Computed values

- Ba2Pd6CuP (space group R-3m), (11-20) surface, 10.2 Å film: DFT (r2SCAN) work function φ 3.62 eV
- L21 GaNi2Sc (110) surface, 6.3 Å film: HSE12s work function φ 4.01 eV
- AlNiCo2 (100) surface (space group I-4m2, no. 119), 3.6 Å film: DFT (r2SCAN) work function φ 4.62 eV
- Zn2CuRh3, (010) film, about 13 Å thick ({110} on the underlying cubic axes): DFT (r2SCAN) work function φ 4.94 eV
- Ga2InLa4 (10-11) surface (space group R-3m, no. 166), 13.4 Å film: DFT (r2SCAN) work function φ 2.65 eV
- CuAg3, (110) film, about 8 Å thick ({100} on the underlying cubic axes), with Cd for the outermost Ag: hybrid DFT (HSE06) (remark: doubtful: the k-mesh, or the interpolation on it, may be too coarse) work function φ 4.05 eV
- Ga2CoTi, (001) film, about 9 Å thick (on the ordered crystal's own axes), with Al for the outermost Ga: DFT (r2SCAN) work function φ 4.04 eV
- Al4Ag3 (11-20) surface (space group R-3m, no. 166), 5.9 Å film: TASK (remark: doubtful: the cells may differ in a second way, such as a distortion that only some of them made, so their differences needn't come from the stated change) work function φ 4.10 eV
- AlNi4 (001) surface (space group I4/m, no. 87), 7.1 Å film: DFT (LDA) work function φ 4.95 eV
- PdSr3Ba (100) surface (space group I4mm, no. 107), 9.1 Å film: BLYP work function φ 0.95 eV
- Bi2S2Se, Br-on-Se substitution (Br_Se) in a sheet, 1 in 7: hybrid DFT (HSE06) (remark: doubtful) work function φ 4.73 eV
- Zn4Sc3Si2 (10-10) surface (space group P-62m, no. 189), 16.7 Å film: HISS work function φ 3.41 eV
- ordered ZrSe0.75Te1.25 (space group Pm, no. 6), sheet, 1 layer: r2SCAN+SOC work function φ 4.95 eV
- ordered IrIn0.5Ga0.5 (110) surface (space group P4/mmm, no. 123), 12.6 Å film: hybrid DFT (HSE06) work function φ 4.81 eV
- scandium monosulfide (ScS) (space group P6_3/mmc, no. 194), (10-10) facet, 6.1 Å film: DFT (r2SCAN) work function φ 3.62 eV
- ZnAu2Ca2 (100) surface (space group P4/mbm, no. 127), 3.7 Å film: PBEsol+D3 work function φ 2.84 eV
- BiSc5Se4 (001) surface (space group Immm, no. 71), 9.7 Å film: hybrid DFT (HSE06) work function φ 3.15 eV
- Y3C (11-20) surface (space group R-3m, no. 166), 8.9 Å film: hybrid DFT (HSE06) work function φ 2.90 eV
- PdTiGe (11-20) surface (space group P-6m2, no. 187), 4.3 Å film: DFT-PBEsol work function φ 4.64 eV
- AsTe2 (10-10) surface (space group P-3m1, no. 164), 14.3 Å film: HISS work function φ 4.79 eV
- Mo6Ti (100) surface (space group Fmmm, no. 69), 6.3 Å film: r2SCAN+SOC work function φ 3.79 eV
- Au3Ni (110) surface (space group P4/mmm, no. 123), 6.1 Å film: DFT (r2SCAN) work function φ 5.24 eV
- Y2Rh2Au (space group P4/mbm), (100) surface, 7.1 Å film: hybrid DFT (HSE06) work function φ 3.07 eV
- YMg5Ca2 (100) surface (space group I4/mmm, no. 139), 5.3 Å film: DFT (r2SCAN) work function φ 3.26 eV
- PdNa2Se2 (100) surface (space group Cmc2_1, no. 36), 5.5 Å film: DFT (LDA) work function φ 4.27 eV
- TiNiAl2, (001) film, about 12 Å thick (on the ordered crystal's own axes), with Ag for the outermost Al: DFT (r2SCAN) work function φ 4.13 eV
- CoGa2 (space group Cmcm), (001) surface, 12.1 Å film: hybrid DFT (HSE06) work function φ 4.08 eV
- La3FeC3 (space group Cmcm), (110) surface, 13.4 Å film: SOGGA work function φ 2.50 eV
- Ta2NbSi2 (space group P4/mbm), (100) surface, 6.7 Å film: DFT (r2SCAN) work function φ 4.51 eV
- tungsten dinitride (WN2) (space group P6_422, no. 181), (11-20) facet, 12.6 Å film: HISS+SOC work function φ 5.63 eV
- orthorhombic NbCaO3 (100) surface, 11.3 Å film: DFT-PBEsol work function φ 2.92 eV
- SnRh3 (10-10) surface (space group P6_3/mmc, no. 194), 4.8 Å film: DFT-PBEsol work function φ 4.69 eV